DFT results

* PtF6–purge–SiH3N(CH3)2–purge sequence for thermal ALD of PtSi on the Si-terminated PtSi(011) substrate (lattice constants b < a < c), doses: 10 Pa for 2 s then 100 Pa for 10 s, with 5 s purges: a mean-field microkinetic model on rev-vdW-DF2 (worse than guessing on published processes) (remark: this model missed its lab check; some by-products' volatility is assumed; saturation is unsure, as dense layers rebuild the surface; by-products leave only because the model's crowding weakens their binding; self-limited growth; the amount may depend on the film's assumed reach) net number of Pt atoms deposited per unit area per cycle at 200 °C 6.4 atoms/nm², net number of Si atoms deposited per unit area per cycle at 200 °C 6.4 atoms/nm², net number of Pt atoms deposited per unit area per cycle at 300 °C 9.0 atoms/nm², net number of Si atoms deposited per unit area per cycle at 300 °C 9.0 atoms/nm², net number of Pt atoms deposited per unit area per cycle at 400 °C 9.6 atoms/nm², net number of Si atoms deposited per unit area per cycle at 400 °C 9.6 atoms/nm²